DFT results

DFT (r2SCAN) gives a free-standing 2.33 nm thick (110) film of cubic OsAl (Pm$\bar{3}$m) (11 atomic layers thick, [001] transport direction, T = 300 K) (remark: not checked against measurements) a ballistic conductance per unit width for a Fermi level shift of -0.2 eV of 35.7 G₀/nm, a ballistic conductance per unit width for a Fermi level shift of -0.1 eV of 35.1 G₀/nm, a ballistic conductance per unit width for a Fermi level shift of +0.1 eV of 33.1 G₀/nm and a ballistic conductance per unit width for a Fermi level shift of +0.2 eV of 31.0 G₀/nm. RPBE on rescaled r2SCAN geometries gives a free-standing 0.77 nm thick (010) film of orthorhombic RhSi (Pnma) (5 atomic layers thick, [001] transport direction, T = 300 K) (remark: not checked against measurements; functionals differ widely on its moments) a ballistic conductance per unit width for a Fermi level shift of -0.2 eV of 2.15 G₀/nm, a ballistic conductance per unit width for a Fermi level shift of -0.1 eV of 2.47 G₀/nm, a ballistic conductance per unit width for a Fermi level shift of +0.1 eV of 3.84 G₀/nm and a ballistic conductance per unit width for a Fermi level shift of +0.2 eV of 2.92 G₀/nm. RPBE on rescaled PBEsol geometries predicts that a free-standing 0.4 nm thick (111) film of cubic Ni (Fm$\bar{3}$m) (2 atomic layers thick, [10$\bar{1}$] transport direction, T = 300 K) (remark: not checked against measurements) has a ballistic conductance per unit width of 8.27 G₀/nm, a specific ballistic conductance G$_{b}$/A of 1.56 ×10¹⁵ S/m², a specific ballistic conductance (G/A) divided by its bulk value of 0.896, a conductivity relative to bulk at the same constant relaxation time of 1.01 and a relative contribution of the majority spin channel to the total ballistic conductance of 36 %. RPBE on rescaled r2SCAN geometries predicts that a free-standing 2.99 nm thick (0001) film of hexagonal Ru (P6$_{3}$/mmc) (slab of 14 atomic layers, ordered H adlayer (7.9 atoms/nm²) on the top surface, 300 K, transport along [1$\bar{1}$00]) (remark: not checked against measurements) has a ballistic conductance per unit width for a Fermi level shift of -0.2 eV of 50.6 G₀/nm, a ballistic conductance per unit width for a Fermi level shift of -0.1 eV of 52.0 G₀/nm, a ballistic conductance per unit width for a Fermi level shift of +0.1 eV of 54.6 G₀/nm and a ballistic conductance per unit width for a Fermi level shift of +0.2 eV of 54.6 G₀/nm.